Computed values

Formula & Symmetry & Theory & Remark & Highest optical phonon frequency at Γ [cm^-1] \\
\hline
Bi3SbTe6 & P21/m & MACE-MPA-0 (machine-learned potential) & without LO-TO splitting & 151 \\